DFT results

1. CF2* → CF* + F* on Ru(0001) precovered with 3.9 C/nm², slab area 1.02 × 10⁻¹⁴ cm² per cell: harmonic transition-state theory on rev-vdW-DF2 (remark: this method missed its lab check on clean surfaces' barriers; the search may have missed a lower arrangement of the layer) decadic logarithm of the forward rate coefficient in s⁻¹ at 200 °C 10.5, decadic logarithm of the forward rate coefficient in s⁻¹ at 300 °C 10.9, decadic logarithm of the forward rate coefficient in s⁻¹ at 400 °C 11.2, log10 kb (s⁻¹ per site, unit coverages) at 300 °C 5.1